First-principles data

B3LYP-D4/C-PCM with no outer waters predicts that [TiO(OH)$_4$]2− in water (distorted square pyramidal, S = 0) has a Ti–O(oxido) bond length of 1.699 Å and a Ti–OH distance of 1.986 Å.